formula, case, theory, remark, average magnitude of the ¹¹⁵In quadrupole coupling constant C_Q over all In atoms [MHz], average absolute nuclear quadrupole coupling constant (C_Q) of ¹¹⁵In for the 17 sites with 5-fold oxygen coordination [MHz], average absolute nuclear quadrupole coupling constant (C_Q) of ¹¹⁵In for the 6 sites with 6-fold oxygen coordination [MHz]
low-density a-InGaZnO4 model with ρ = 5.24 g·cm⁻³, "24 In atoms, non-defective cell, melt-quench realization 5", LAK on r²SCAN geometries, "such values missed their lab check, which had only other elements; a learned potential made the glass", 216, 206, 231